r2SCAN run on Ta4Rh5 (space group I4/mmm) finished: ε2 at 3 eV excluding the intraband (Drude) term = 30, ε2 at 5 eV excluding the intraband (Drude) term = 14
r2SCAN run on NbRu3Al2 (space group P4/mmm) finished: absolute value of the nuclear quadrupole coupling constant of aluminum = 1.31 MHz, maximum aluminum nuclear quadrupole resonance (NQR) frequency = 0.394 MHz
r2SCAN run on antiperovskite AlCLa3 finished: average partial charge on lanthanum by Bader partitioning = 1.30 e, average partial charge on aluminum by Bader partitioning = -1.91 e, average partial charge on carbon by Bader partitioning = -1.99 e
r2SCAN run on AlPd12Y4 (space group Im-3m, #229) finished: average Bader volume of Y = 13.9 Å3, average Bader volume of Pd = 19.5 Å3, average Bader volume of Al = 5.6 Å3
r2SCAN run on Al3CaPd2 (space group Cmcm, #63) finished: real part of the dielectric function at 633 nm = -2.7, imaginary relative permittivity (2nk) at 633 nm = 14
r2SCAN+rVV10 run on C22H26O6S (space group Amm2) finished: me* (DOS) = 4.6 m₀, CB effective density of states at 300 K = 2.5e+20 cm^-3, energy distance from the lowest conduction band to the next = 0.62 eV, hole effective mass mh* = 4.8 m₀, m*_DOS,h = 7.1 m₀, hole effective density of states (Nv) at 300 K = 4.8e+20 cm^-3
r2SCAN run on GaMnV6 (space group Pm-3, #200) finished: partial DOS of V 3d states at EF per eV and V atom = 0.57, partial DOS of Mn 3d states at EF per eV and Mn atom = 0.52, partial DOS of Ga 4s states at EF per eV and Ga atom = 0.012, partial DOS of Ga 4p states at EF per eV and Ga atom = 0.069
r2SCAN shifted to the HSE06 gap run on K2O18Te4U3 (space group P-1, #2) finished: RI at 589 nm (15° from the c axis) = 1.95, refractive index for 589 nm light polarised perpendicular to (010) = 2.06, real part of the refractive index at 589 nm with the electric field 6° off the a axis = 2.11
r2SCAN run on IrO7Y3 (space group P2_1/m, #11) finished: electron mass parallel to the b-axis = 2.5 m₀, electron mass parallel to the a-axis = 4.0 m₀
r2SCAN+rVV10 shifted to the HSE06 gap run on YMnInSe3 (space group Cmcm) finished: refractive index along the a axis at 589 nm = 3.29, refractive index along the b axis at 589 nm = 3.25, refractive index n in the crystallographic c direction at λ = 589 nm = 3.31
r2SCAN run on In2Ir3V (space group P4/mmm, #123) finished: maximum sphere-projected spin moment = 0.87 Bohr magnetons
r2SCAN run on CuNi2W (space group P4/mmm, #123) finished: N(EF) = 0.52 per eV per atom
r2SCAN+rVV10 shifted to the HSE06 gap run on Bi2CaSr2 (space group Ibam, #72) finished: long-wavelength limit of the optical refractive index n∞ = 3.05, clamped-ion dielectric permittivity ε(∞) = 9.27, n at 589 nm = 3.82, long-wavelength birefringence = 0.132, birefringence Δn at 589 nm = 0.827, E_onset (direct absorption, α = 1/μm) = 1.39 eV
r2SCAN run on Ag2AuBa5 (space group C2/c, #15) finished: Drude plasma frequency = 1.57 eV, rms Fermi velocity ⟨v_F²⟩^(1/2) = 2.20 ×10⁵ m/s, ρλ = 46.2 ×10⁻¹⁶ Ω m², minimum plasma energy ħω_p = 1.25 eV, largest intraband plasma frequency = 1.72 eV, product of bulk resistivity and mean free path (ρ0λ) along the optimal axis = 38.6 ×10⁻¹⁶ Ω m²
r2SCAN run on MgRh2Sn2 (space group P4/mbm, #127) finished: elastic shear modulus = 43.9 GPa, Young modulus = 119 GPa, Poisson ratio (ν) = 0.35, calculated density = 8.63 g/cm^3, K = 133 GPa, universal anisotropy index A^U = 0.62
r2SCAN run on Ca3Sn12Sr (space group P4/mmm, #123) finished: 400–700 nm absorption cross section per volume of a sphere in water in the small-particle limit = 8.9 μm²/μm³, 700–1350 nm absorption cross section per volume of a sphere in water in the small-particle limit = 1.7 μm²/μm³
r2SCAN run on BaMg6Zn6 (space group Immm, #71) finished: bulk modulus K = 50 GPa
r2SCAN+U run on CoFe2(PO4)3 (space group R-3c) finished: electron occupation of the 2p subshell per oxygen atom = 5.1, occupied O 2p band center relative to the valence band maximum = -2.95 eV
r2SCAN run on Ni8Rh2Ge (space group C2/m) finished: resistivity–mean free path product along the worst axis = 13.0 ×10⁻¹⁶ Ω m², spin polarisation of the current = 52 %
r2SCAN run on BaTc(PO4)2 (space group C2/m) finished: formation enthalpy = -2.5 eV/atom
r2SCAN run on Cm2O2(SO4) (space group C2/c, #15) finished: minimum sulfur–oxygen bond distance d_min = 1.47 Å, Cm–O nearest-neighbor distance = 2.32 Å
r2SCAN+rVV10 run on C15H16Cl2N2Pd (space group P-1, #2) finished: ΔE(VB1–VB2) = 0.01 eV
r2SCAN run on TmYO2(OH)2 (space group Pm) finished: ΔE(VB1–VB2) = 0.38 eV
r2SCAN run on Au2Pd6Ti (space group Fmmm, #69) finished: formation enthalpy = -0.4 eV/atom
r2SCAN+rVV10 run on Sr2Ag2US6 (space group C2/m) finished: occupied S 3p band center relative to the valence band maximum = -2.45 eV
r2SCAN run on AlGe3Ir4Y2 (space group P-4m2, #115) finished: theoretical Eg^SOC = 0.00 eV
r2SCAN run on Ga3IrSr4 (space group Pmm2, #25) finished: ε2 at 0.5 eV excluding the intraband (Drude) term = 44, ε2 at 0.75 eV excluding the intraband (Drude) term = 34, ε2 at 1 eV excluding the intraband (Drude) term = 28, ε2 at 1.25 eV excluding the intraband (Drude) term = 15, ε2 at 1.5 eV excluding the intraband (Drude) term = 15, ε2 at 2 eV excluding the intraband (Drude) term = 12
r2SCAN+U run on HfO6ScW (space group P4_2nm, #102) finished: electric field gradient Vzz at Sc = 3.31 ×10²¹ V/m², Sc-site field-gradient asymmetry parameter = 0.74, absolute value of the nuclear quadrupole coupling constant of scandium = 17.6 MHz, maximum scandium nuclear quadrupole resonance (NQR) frequency = 3.55 MHz, electric field gradient Vzz at Hf = 21.0 ×10²¹ V/m², Hf-site field-gradient asymmetry parameter = 0.34
r2SCAN run on AlFeIrZr (space group F-43m, #216) finished: electron occupation of the 3p subshell per aluminum atom = 2.4, occupied Al 3p band center relative to the valence band maximum = -3.46 eV
r2SCAN run on Ca5Pt (space group C2/m, #12) finished: total spin magnetization with SOC = 0.01 μB per formula unit
r2SCAN+rVV10 run on Ca4Cl5P (space group C2/m, #12) finished: average partial charge on calcium by Bader partitioning = 1.53 e, average partial charge on phosphorus by Bader partitioning = -2.00 e, average partial charge on chlorine by Bader partitioning = -0.83 e
r2SCAN+rVV10 run on C9H12ClN (space group P-1, #2) finished: minimum carbon–hydrogen bond distance d_min = 1.08 Å, minimum carbon–nitrogen bond distance d_min = 1.35 Å, minimum hydrogen–chlorine bond distance d_min = 2.39 Å